First-principles data

According to BLYP, Zn_{Cd} in cubic ordered Mg0.75Cd0.25Se in P-43m (1/8 substitution) has a calculated widest gap near the Fermi level of 2.268 eV and a calculated gap between filled and empty levels of 2.268 eV. According to rev-vdW-DF2, V_{S}^{0} (site 1 of 3) in trigonal HfPt2S3Se3 in P3m1 (36-atom simulation cell) has a calculated gap between filled and empty levels of 0.161 eV. At the PET-OMat-S (machine-learned potential) level, W substituting for Sn in Ag2ZnSnS4 in I-42m (1 in 4) shows a substitution energy of 1.1 eV. At the rev-vdW-DF2 level, a (11-20) surface slab of Mg3Pd (thickness ~12 Å, Li replacing the outermost Mg atoms) (remark: doubtful) shows a density of states within about 0.2 eV of the Fermi level of 0.408 states/eV per atom. At the HISS level, Sc_{i}^{0} in monoclinic F5ScSn in C2/c (28-atom simulation cell) shows a calculated widest gap near the Fermi level of 2.367 eV, a calculated gap between filled and empty levels of 1.384 eV, a net spin moment of the cell of 1 μB and a largest spin moment on one atom of 0.162 μB. At the N12 level, Hf_{Sr} in tetragonal AuGeIn2Sr in I4mm (1/5 substitution) shows a density of states within about 0.4 eV of the Fermi level of 0.400 states/eV per atom. At the DFT-HSE06 level, the (110) surface of Ni4ZnAl3 in P4/mmm (8.1 Å film) (remark: doubtful: it includes the strain energy of another functional's geometry) shows a surface energy of 1.7 J/m2. At the SG4 level, Ti4TaRu3Cu2 in Cm shows a density of states within about 0.4 eV of the Fermi level of 0.685 states/eV per atom. According to DFT-r2SCAN, monoclinic ordered Cd0.5Zn0.5S0.75Se0.25 in P2 has a lattice constant a of 8.044 Å, a lattice constant b of 5.690 Å and a lattice constant c of 9.009 Å. At the BEEF-vdW level, Al_{Ti} (site 1 of 2) in trigonal ordered Hf0.2Ti0.8Se1.6Te0.4 in P-3m1 (1/12 substitution) shows a density of states within about 0.4 eV of the Fermi level of 0.399 states/eV per atom. According to MS0, α-PtTi has a calculated band gap of 0.0 eV. At the rVV10 level, La_{Hf} in trigonal HfS4Se2Zr2 in P3m1 (1/4 substitution) (remark: doubtful) shows a net spin moment of the cell of 0.267 μB and a largest spin moment on one atom of 0.021 μB. According to DFT-HSE06, cubic ordered LiHf0.75Ti0.25RhPb in P-43m has a volume of 17 Å³/atom. At the DFT-PBEsol level, Pd_{Si} in hexagonal Fe5Si3 in P63/mcm (Pd doping level: 16.7%) shows a lattice constant a of 6.761 Å, a lattice constant c of 4.617 Å, a mean distance from the doped site to its 11 nearest neighbours of 2.544 Å and a change in volume per atom of 4.946 %. According to DFT-PBEsol, V_{Mg}^{0} in monoclinic AuMgRbTe2 in C2/m (relative to the pure elements, supercell of 30 atoms) has a formation energy of 2.3 eV. At the DFT-r2SCAN level, the (100) facet of orthorhombic AuRb3Sn4 in Pmmn (film thickness 17.7 Å) shows an ionization potential of 3.1 eV. At the DFT-r2SCAN level, hexagonal C6Li in P6/mmm shows a formation energy of -0.1 eV/atom. According to DFT-r2SCAN, Ca_{Cu} in L12 Cu3Pt (1/24 substitution) has a density of states within about 0.4 eV of the Fermi level of 0.354 states/eV per atom. At the optPBE-vdW level, the (110) surface of FePd2Cu in P4/mmm (5.8 Å film) shows a density of states within about 0.2 eV of the Fermi level of 0.738 states/eV per atom and a largest spin moment on one atom of 3.163 μB. According to DFT-PBEsol, the (110) facet of cubic Cs2F6GaRb in Fm-3m (film thickness 12.9 Å) has a surface energy of 0.3 J/m2. At the HSE12s level, the (100) facet of tetragonal Cr4Ru in I4/m (film thickness 6.4 Å) (remark: doubtful: it includes the strain energy of another functional's geometry) shows a surface energy of 3.4 J/m2. At the DFT-HSE06 level, BaIn4Ge2 in P42/mnm (remark: doubtful: it includes the strain energy of another functional's geometry) shows a formation energy of -0.2 eV/atom. At the MACE-MPA-0 (machine-learned potential) level, orthorhombic Bi2CaNbO8 in Cmmm shows a formation energy of -1.9 eV/atom. At the DFT-HSE06 level, Ca_{Y} in monoclinic O4ScY in Cm (1/4 substitution) shows a calculated widest gap near the Fermi level of 4.381 eV, a calculated gap between filled and empty levels of 0.000 eV, a net spin moment of the cell of 1 μB and a largest spin moment on one atom of 0.142 μB. At the DFT-PBEsol level, tetragonal Al2MgZn2 in I4/mmm shows a density of states within about 0.4 eV of the Fermi level of 0.315 states/eV per atom. According to MACE-MPA-0 (machine-learned potential), hexagonal C9Ca9SeTe2 in P-62m has a transverse speed of sound in a polycrystal of 3.102 km/s and an elastic Debye temperature of 380.5 K. At the mBEEF level, Pd_{Ni} (next to 2 Au and 10 Ni) in tetragonal AuNi8 in I4/mmm (Pd doping level: 12.5%) shows a density of states within about 0.4 eV of the Fermi level of 1.031 states/eV per atom, a spin polarisation near the Fermi level of -72.09 %, a net spin moment of the cell of 5.672 μB and a largest spin moment on one atom of 0.832 μB. According to DFT-r2SCAN, In_{Cu} in tetragonal Cu2SiTe4 in P-42m (1/8 substitution) has a lattice constant a of 6.015 Å, a lattice constant c of 5.520 Å, a mean distance from the doped site to its 4 nearest neighbours of 2.798 Å and a change in volume per atom of 3.059 %. At the optPBE-vdW level, Ga_{Si} in monoclinic O4SiSr2 (1/4 substitution) shows a calculated widest gap near the Fermi level of 3.846 eV and a calculated gap between filled and empty levels of 0.470 eV. According to DFT (LDA), a 2D sheet of monoclinic NbRhSe2Te2 in Pm (1 monolayer) (remark: doubtful) has an electron affinity of 5.0 eV. According to v2-sregTM, the (110) facet of monoclinic Br6K2Ru in C2/m (film thickness 11.7 Å) has an electron affinity of 5.7 eV. At the v2-sregTM level, LaMo2Si2C in P4/mmm shows a density of states within about 0.4 eV of the Fermi level of 0.499 states/eV per atom.